Calculated properties

ordered Ga0.5Al0.5N [No. 166] / PBE (remark: without LO-TO splitting) / highest Γ-point phonon frequency 665 1/cm
B5AlN6 [No. 146] / PET-OMAD-S (machine-learned potential) / volume 7 Å^3/atom